First-principles data

## HfZr3Zn2 (space group P4mm)
r2SCAN+rVV10 results
ΔEf: -0.2 eV per atom

## InGa2BP4 (space group R3m)
r²SCAN results
lowest zone-centre optic mode frequency (negative when imaginary): 54.70 cm^-1

## BaAg2P2 (space group I4/mmm), constrained to the BaCu2P2 lattice
GGA-PBEsol results
electronic DOS in a window of about ±0.2 eV centered on the Fermi energy: 0.462 states/eV per atom

## AlB2-type ScZn2, biaxial ε∥ = -1%, (0001) plane
PET-OMat-S (machine-learned potential) results
lowest zone-centre optic mode frequency (negative when imaginary): 110.0 cm^-1

## CuAuGa2S4 (space group I-4), constrained to the CuAuAl2S4 lattice
HLE17 results
computed band-gap energy: 1.3 eV

## L10 MnPd (space group P4/mmm)
OFR2 results
remark: not the ground state
magnetization M: 2.2 μB per atom

## MgTiPt2 (space group P4/mmm)
GGA-PBEsol results
B0: 158 GPa

## Ba3SnTi2O9 (space group P-3m1)
GGA-PBEsol results
lowest zone-centre optic mode frequency (negative when imaginary): 85.40 cm^-1
ε∞ (isotropic average): 5.735
n∞ (orientational average): 2.395
ne − no: -0.023